First-principles data

When Na2LiO9 (Imm2, #44) is calculated with r2SCAN, the density is 2.363 g/cm³, the mean distance to the nearest neighbour is 1.577 Å, the lattice constant a is 5.160 Å, the lattice constant b is 9.265 Å, the lattice constant c is 5.788 Å and the mean distance from Li to its 6 nearest neighbours is 2.146 Å.